DFT results

compound  space group  method  result
Pb2GeO4  Pmc21  DFT (r2SCAN)  average nearest-neighbor distance around Ge (CN = 3) 1.922 Å
Pb<sub>3</sub>GeSe<sub>4</sub>  Pm  rVV10  average nearest-neighbor distance around Ge (CN = 3) 2.641 Å; average nearest-neighbor distance around Pb (CN = 3) 2.859 Å
ordered ScZrFeSi<sub>1.5</sub>Ge<sub>0.5</sub>  Cm  DFT (r2SCAN)  average nearest-neighbor distance around Ge (CN = 3) 2.316 Å; average nearest-neighbor distance around Si (CN = 3) 2.425 Å
ordered HgSi<sub>0.5</sub>Ge<sub>0.5</sub>S  Pc  DFT-PBEsol  average nearest-neighbor distance around Ge (CN = 3) 2.479 Å; average nearest-neighbor distance around Si (CN = 3) 2.319 Å
ordered BaSi<sub>0.5</sub>Ge<sub>1.5</sub>  Imm2  DFT-PBEsol  average nearest-neighbor distance around Ge (CN = 3) 2.558 Å
PbGe<sub>3</sub>Se<sub>4</sub>  Pm  rVV10  average nearest-neighbor distance around Ge (CN = 3) 2.625 Å; average nearest-neighbor distance around Pb (CN = 3) 2.837 Å
Pb<sub>3</sub>Cs<sub>4</sub>GeSb<sub>4</sub>  Cm  hybrid DFT (HSE06)  average nearest-neighbor distance around Ge (CN = 3) 2.826 Å; average nearest-neighbor distance around Pb (CN = 3) 3.002 Å